{"compound": "Cs4BeAsP", "space_group": "R3m, no. 160", "method": "DFT (LDA)", "longitudinal speed of sound in a polycrystal [km/s]": 2.587, "transverse speed of sound in a polycrystal [km/s]": 1.344, "elastic Debye temperature [K]": 133.6}
{"compound": "In4Al2B2Sb7As", "space_group": "Imm2", "method": "MACE-MPA-0 (machine-learned potential)", "longitudinal speed of sound in a polycrystal [km/s]": 3.641, "transverse speed of sound in a polycrystal [km/s]": 1.746, "elastic Debye temperature [K]": 190.3}
{"compound": "Ta-Ti-Fe compound TaTiFe", "space_group": "Imma, no. 74", "method": "DFT-r2SCAN", "longitudinal speed of sound in a polycrystal [km/s]": 5.111, "transverse speed of sound in a polycrystal [km/s]": 2.756, "elastic Debye temperature [K]": 371.2}
{"compound": "Pt-In-Ga compound Pt10InGa5", "space_group": "P2/m, no. 10", "method": "DFT-PBEsol", "longitudinal speed of sound in a polycrystal [km/s]": 4.060, "transverse speed of sound in a polycrystal [km/s]": 1.811, "elastic Debye temperature [K]": 246.2}
{"compound": "Mg3Zn2CdSe3Te3", "space_group": "Cm, no. 8", "method": "DFT-PBEsol", "longitudinal speed of sound in a polycrystal [km/s]": 3.880, "transverse speed of sound in a polycrystal [km/s]": 1.919, "elastic Debye temperature [K]": 210.7}
{"compound": "Pd-Al-In compound Pd6AlIn", "space_group": "Fm-3m, no. 225", "method": "SevenNet-0 (machine-learned potential)", "longitudinal speed of sound in a polycrystal [km/s]": 4.556, "transverse speed of sound in a polycrystal [km/s]": 1.973, "elastic Debye temperature [K]": 264.5}
{"compound": "Ti-Mn-Rh-Co compound TiMnRhCo", "space_group": "F-43m, no. 216", "method": "MACE-MPA-0 (machine-learned potential)", "longitudinal speed of sound in a polycrystal [km/s]": 5.887, "transverse speed of sound in a polycrystal [km/s]": 2.801, "elastic Debye temperature [K]": 391.3}
{"compound": "Pd-Au-In compound PdAuIn2", "space_group": "Fm-3m, no. 225", "method": "MACE-MPA-0 (machine-learned potential)", "longitudinal speed of sound in a polycrystal [km/s]": 2.963, "transverse speed of sound in a polycrystal [km/s]": 0.976, "elastic Debye temperature [K]": 123.1}
{"compound": "Zn3Si2GeC3S3", "space_group": "P31m, no. 157", "method": "DFT-PBEsol", "longitudinal speed of sound in a polycrystal [km/s]": 7.318, "transverse speed of sound in a polycrystal [km/s]": 4.272, "elastic Debye temperature [K]": 582.5}